Simulation summary

DFT-r2SCAN predicts that a (010)-oriented ordered In₀.₂₅Al₀.₇₅As surface [Cm, #8] (6.1 Å thin film) has an ionization potential (IP) of 5.60 eV.

DFT-PBE predicts that a (010)-oriented BiSb₃SeTe₅ surface [Cm, #8] (6.4 Å thin film) has an ionization potential (IP) of 4.77 eV.